α-Al₂O₃(0001), hydroxylated, 15.3 bridging OH groups/nm², reaction O-H* + O-SiH2I* → (O)2SiH2* + HI (later ligand exchange; following O-H* + SiH2I2 → O-SiH2I* + HI; the grafted Si is bonded to one O of the surface), 1.37 nm² cell by HSE06-D3(BJ)//r²SCAN+rVV10 (remark: r2SCAN+rVV10 missed its lab check on barriers; a lower path may exist; the products lie above the transition state; the saddle covers only part of the step) => activation barrier 0.67 eV
bare Cu(111), reaction PhCOOH → C7H5O2* + H* (by O-H scission; PhCOOH = benzoic acid), 0.88 nm² cell by r²SCAN+rVV10 (remark: this method missed its lab check on barriers) => activation barrier (from the adsorbed state) 0.74 eV, transition-state energy (relative to the separated reactants) -0.26 eV
clean TiN(100), reaction Ru(tmm)(CO)3 → Ru(tmm)(CO)2* + CO* (Ru(tmm)(CO)3 = tricarbonyl(trimethylenemethane)ruthenium) at a full inhibitor layer of ethanol (bound by EtOH → C2H5O* + ½ H2; 6.7 per nm²), 1.78 nm² cell by rev-vdW-DF2//r²SCAN+rVV10 (remark: not checked against measurements; its electronic state is in doubt) => activation barrier (from the adsorbed state) 2.51 eV
(2×1) Si(100) with F on every dimer atom, one each, etch step (*Si)SiF3 + *Si-F → *Si + *Si + SiF4(g) (SiF4 leaving, with a neighbour's F; once the site has reacted with 2 F2), 1.18 nm² cell by HSE06-D3(BJ)//r²SCAN+rVV10 (remark: r2SCAN+rVV10 missed its lab check on barriers) => activation barrier 1.47 eV, reverse barrier (from the adsorbed products) 1.06 eV
amorphous SiO₂ surface bearing 4.1 OH groups per nm², reaction O-H* + Si2Cl6 → O-SiCl3* + SiHCl3, 1.45 nm² cell by HSE06-D3(BJ)//r²SCAN+rVV10 (remark: r2SCAN+rVV10 missed its lab check on barriers; a lower path may exist; one patch of a glass that a learned potential made; the slab has a lower form) => activation barrier (from the adsorbed state) 1.73 eV, transition-state energy (relative to the separated reactants) 0.76 eV
amorphous SiOCN with 11 at.% H (Si₄₀O₄₀N₁₈C₁₀H₁₄ model), reaction Si-N + H2O → Si-OH + H-N of one molecule with one Si-N bond, at the bond with the lowest transition state found by r²SCAN on r²SCAN+rVV10 geometries (remark: barely checked against measurements; the glass is a bond-switching model; probably about 0.2 eV too low, to judge by coupled cluster on molecules; the attacked bond doesn't fully break) => activation barrier (from the molecule's lowest state beside the bond) 0.80 eV
bare molybdenum(110), reaction MoO2Cl2 → MoO2Cl* + Cl* at a full inhibitor layer of 1,3-dimethylimidazol-2-ylidene (bound by IMe → C5H7N2* + ½ H2; 2.6 per nm²), less one molecule per cell,, 1.54 nm² cell by r²SCAN+rVV10 (remark: not checked against measurements; a structure isn't fully relaxed; from a constrained structure, not a true saddle) => activation barrier (from the adsorbed state) 0.98 eV
stepped Si(001)-(2×1) with rebonded SB steps, H-terminated except at the reaction site, reaction Ge2H6(g) → GeH3* + GeH3* (dissociative adsorption) at two neighbouring rebonded atoms at a step's foot (bare Ge and bare Ge), 4.73 nm² cell by r²SCAN+rVV10 (remark: this method missed its lab check on barriers) => activation barrier (from the adsorbed state) 0.50 eV, transition-state energy (relative to the separated reactants) -0.01 eV, reverse barrier 2.35 eV
β-Si₃N₄(0001) (surface groups per nm²: 6.0 Si-H, 6.0 NH), reaction N-H* + SiMe3(NMe2) → N-SiMe3* + HNMe2 (SiMe3(NMe2) = (dimethylamino)trimethylsilane), 1.50 nm² cell by r²SCAN+rVV10 (remark: this method missed its lab check on barriers) => activation barrier (from the adsorbed state) 2.06 eV, transition-state energy (relative to the separated reactants) 1.50 eV
otherwise bare Ge(001)-(2×1), reaction H* + Cl* → HCl(g) (recombinative desorption) at neighbouring atoms of two dimers in one row (Ge-H and Sn-Cl), 2.56 nm² cell by r²SCAN+rVV10 (remark: this method missed its lab check on barriers; the saddle may be that of another motion) => activation barrier 1.39 eV, reverse barrier (from the adsorbed products) 0.09 eV, overall barrier (largest rise from any state to a later one, desorption included) 1.66 eV
Ge(100)-(2×1), with one H on each dimer atom, etch step (*Ge)2(*GeH)GeF + H2O(g) → (*Ge)(*GeH)GeF(OH) + *GeH (H2O breaking the Ge-Ge back bond), 1.28 nm² cell by HSE06-D3(BJ)//r²SCAN+rVV10 with a ωB97M-V cluster correction (remark: r2SCAN+rVV10 missed its lab check on barriers) => activation barrier (from the adsorbed state) 1.81 eV, transition-state energy (relative to the separated reactants) 1.39 eV, reverse barrier 1.01 eV
otherwise H-covered GaN(0001)-(2×2) N-adatom surface, reaction CH3* + H* → CH4(g) (recombinative desorption) at an adatom and the nearest rest atom (N-CH3 and Ga-H), 1.05 nm² cell by HSE06-D3(BJ)//r²SCAN+rVV10 (remark: r2SCAN+rVV10 missed its lab check on barriers; a spin crossing wasn't calculated; its electronic state is in doubt) => activation barrier 4.06 eV, reverse barrier (from the adsorbed products) 2.40 eV
clean Si₀.₅Ge₀.₅(001)-(2×1) surface, pseudomorphically strained to Si (−2.0% strain), reaction C (adatom) + Si (top layer) → C (top layer) + Si (adatom) (an adatom's exchange into the top layer), 2.36 nm² cell by r²SCAN+rVV10 (remark: not checked against measurements; one random arrangement of the alloy) => activation barrier 1.08 eV, reverse barrier 1.31 eV
bare tungsten(110), reaction HCOOH → CHO2* + H* (by C-H scission), 1.13 nm² cell by r²SCAN+rVV10 (remark: this method missed its lab check on barriers) => activation barrier (from the adsorbed state) 0.47 eV, transition-state energy (relative to the separated reactants) -1.64 eV
amorphous HfO2 with 6.7 OH per nm², reaction O-H* + Hf(MeCp)2Me2 → O-Hf(MeCp)Me2* + MeCpH (Hf(MeCp)2Me2 = dimethylbis(methylcyclopentadienyl)hafnium), 1.19 nm² cell by HSE06-D3(BJ)//r²SCAN+rVV10 (remark: r2SCAN+rVV10 missed its lab check on barriers; a lower path may exist; crowded by its periodic images; one patch of a glass that a learned potential made) => activation barrier (from the adsorbed state) 1.54 eV, transition-state energy (relative to the separated reactants) -0.17 eV
stepped (0001) surface of 4H-SiC (bilayer step height), all other surface sites capped by H, reaction CH3* + H* → CH2* + H2(g) (elimination from an adsorbed fragment; the group's H leaves with the other site's H, and its C atom bonds to that site) at an atom of a step's edge and a top atom bonded to it (C-CH3 and Si-H), 2.62 nm² cell by ωB97M-V//r²SCAN+rVV10 (remark: not checked against measurements) => activation barrier 3.76 eV, reverse barrier (from the adsorbed products) 1.37 eV
amorphous WO3 with 4.1 OH per nm² (a model of tungsten's native oxide), reaction RuCp2 → Ru(C5H5)* + C5H5* (RuCp2 = bis(cyclopentadienyl)ruthenium), 1.46 nm² cell by HSE06-D3(BJ)//r²SCAN+rVV10 (remark: r2SCAN+rVV10 missed its lab check on barriers; from a constrained structure, not a true saddle; one patch of a glass that a learned potential made) => activation barrier (from the adsorbed state) 3.70 eV, transition-state energy (relative to the separated reactants) 2.80 eV
clean Si0.75Ge0.25(001)-2×1, strained to the lattice of Si (−1.0%), reaction Si2H6(g) → Si2H5* + H* (dissociative adsorption) at the two atoms of one dimer (bare Si and bare Si), 2.36 nm² cell by r²SCAN+rVV10 (remark: this method missed its lab check on barriers; one random arrangement of the alloy) => activation barrier (from the adsorbed state) 0.18 eV, transition-state energy (relative to the separated reactants) -0.42 eV, reverse barrier 2.05 eV, overall barrier (largest rise from any state to a later one) 0.18 eV
amorphous Ta2O5 with 4.7 OH per nm², reaction O-H* + RuCpEt(CO)2 → O-Ru(C5H5)(CO)2* + C2H6 (RuCpEt(CO)2 = dicarbonyl(cyclopentadienyl)(ethyl)ruthenium), 1.27 nm² cell by rev-vdW-DF2//r²SCAN+rVV10 (remark: r2SCAN+rVV10 missed its lab check on barriers; one patch of a glass that a learned potential made; the slab has a lower form) => activation barrier (from the adsorbed state) 1.08 eV, transition-state energy (relative to the separated reactants) 0.09 eV